compound	case	method	remark	result
a-Si$_{3}$N$_{4}$ with an areal density of 4.3 per nm² for NH$_{2}$ and 4.3 per nm² for NH	reaction toluidine → C7H8N* + H* (by N-H scission, opening one of the surface's Si-N bonds; toluidine = p-toluidine), A = 1.16 nm², P = 10 Pa	transition-state theory on rev-vdW-DF2//r2SCAN+rVV10	this method missed its lab check on sticking probabilities; its edge-sharing tetrahedra may be unusually reactive; one patch of a glass that a learned potential made; the slab has a lower form	log10 of the site-normalized net reaction rate in s⁻¹ at 150 °C, with competing channels neglected -10.5; log10 of the site-normalized net reaction rate in s⁻¹ at 250 °C, with competing channels neglected -8.9; log10 of the site-normalized net reaction rate in s⁻¹ at 350 °C, with competing channels neglected -7.7; log10 of the site-normalized net reaction rate in s⁻¹ at 450 °C, with competing channels neglected -7.2
Si(100)-2×1 with both atoms of every dimer capped by a single H	reaction Si-H* + HfBr4 → Si-HfBr3* + HBr (ligand exchange on a hydrogen-ended surface), 1.18 nm² supercell	r2SCAN+rVV10	-	d(Hf-Si) of the new bond, product 2.65 Å
OH-terminated α-cristobalite SiO$_{2}$(101), 4.9 single SiOH/nm²	reaction O-Ru(EtCp)* + H2O → O-Ru(OH)* + EtCpH (co-reactant's ligand exchange; following O-H* + Ru(EtCp)(dmpd) → O-Ru(EtCp)* + Hdmpd; the grafted Ru is bonded to one O and one OH of the surface; dmpd = 2,4-dimethylpentadienyl), 1.63 nm² supercell	HSE06-D3(BJ)//r2SCAN+rVV10	not checked against measurements	adsorption energy before reaction (negative if bound) -0.87 eV; reaction energy ΔE, separated reactants → separated products 2.91 eV; ΔE$_{rxn}$ from the separated reactants to the adsorbed products, prior to desorption 0.09 eV; desorption energy E$_{des}$ (gaseous product) 2.82 eV
clean Ru(0001) surface	bis(ethylcyclopentadienyl)ruthenium adsorbed on a full inhibitor layer of methoxytrimethylsilane (bound by SiMe3(OMe) → SiC4H11O* + ½ H2; 2.5 per nm²), A = 1.57 nm², P = 10 Pa	transition-state theory on rev-vdW-DF2//r2SCAN+rVV10	not checked against measurements; with estimated vibrations	log10(equilibrium coverage) of the molecularly adsorbed species at 250 °C, as a fraction of sites and with reactions neglected -9.4